We ran RPBE on rescaled rev-vdW-DF2 geometries on H in place of one Si atom 0.4 Å below the Si-terminated ZrSi2(021) surface (axes c < a < b, H sits at the side of the vacancy, whose formation is included) (remark: the same calculation in rev-vdW-DF2 missed its lab check on pure metals) and found that its substitution energy E_sub, H on Si site, μ_H = ½ μ(H2, gas), μ_Si = μ(bulk Si) is 0.66 eV and its energy of segregation from the corresponding site 5.3 Å deep to this site (negative if favorable) is -1.50 eV.